Relaxed structures from a DFT study of the gas-phase protolysis Ti(NH2)2F2 + NH3 → Ti(NH2)3F + HF

They can include metastable forms and fragments. Learned potentials proposed many of the starting structures.

A free molecule (2 F, 4 H, 2 N and 1 Ti atoms, singlet), relaxed in ωB97X-D3(BJ):
9
pbc="F F F"
Ti 0.481 -0.226 0.387
F 0.713 -1.931 0.813
F 1.705 0.792 1.167
N -1.223 0.326 0.932
H -1.526 0.315 1.898
H -1.954 0.67 0.327
N 0.542 -0.008 -1.463
H 0.349 -0.745 -2.13
H 0.914 0.809 -1.931

A free molecule (1 F, 6 H, 3 N and 1 Ti atoms, singlet), relaxed in ωB97X-D3(BJ):
11
pbc="F F F"
Ti 0.294 -0.11 -0.375
F 1.367 -0.516 -1.744
N -1.23 -1.213 -0.346
H -2.181 -0.888 -0.243
H -1.213 -2.2 -0.572
N -0.302 1.672 -0.467
H -0.571 2.129 -1.329
H -0.271 2.336 0.293
N 1.17 -0.322 1.276
H 2.135 -0.06 1.437
H 0.802 -0.827 2.07

The reactants' complex (2 F, 7 H, 3 N and 1 Ti atoms, singlet), relaxed in ωB97X-D3(BJ):
13
pbc="F F F"
Ti -0.158 0.019 -0.189
F 1.167 -0.869 -1.069
F -1.065 0.839 1.161
N -0.097 1.545 -1.298
H -0.73 2.325 -1.186
H 0.311 1.532 -2.224
N -1.485 -1.283 -0.514
H -1.402 -1.972 -1.25
H -2.446 -1.173 -0.22
N 1.308 -0.223 1.495
H 0.844 -0.611 2.31
H 1.669 0.689 1.759
H 2.084 -0.819 1.226
